Compound & Space group & System & Theory & Remark & Mean distance from the Ag site to its first shell of neighbours [Å] \\
\hline
Ag₂ZnO₂ & P2₁/c & - & GGA-PBE & - & 2.463 \\
Fe₃Ag₃Se₄ & Cm & - & GGA-PBEsol & - & 2.744 \\
Ag₄TeO₅ & P-1 & with the lattice vectors of Na₄TeO₅ & GGA-PBEsol & doubtful: the result may have an error that comes from the set-up or the analysis & 2.457 \\
Li₂Ag₃F₆ & C2/m & - & GGA-PBE & - & 2.238 \\
Ag₂TeO₃ & C2/m & - & GGA-PBEsol & - & 2.514 \\